Formula; Symmetry; System; Method; Formation energy in BEEF-vdW [eV per atom]; Spread of the formation energy over BEEF-vdW's ensemble [eV per atom]; Spread of the energy above the mixture of its competing phases [meV per atom]; Share of the ensemble in which it lies below the mixture of its competing phases [%]
Nb₇Ge; F4₁32; compare: mixture; BEEF-vdW; -0.158; 0.061; 25; 50
Hf₂AgSe₄; P2/m; compare: mixture; BEEF-vdW; -1.009; 0.113; 34; 0.00
Rh₃Pt₂O₇; P3; compare: mixture; BEEF-vdW; -0.516; 0.254; 46; 0.00
Nb₂Ti₃Sb; P3̄c1; compare: mixture; BEEF-vdW; -0.242; 0.093; 9; 84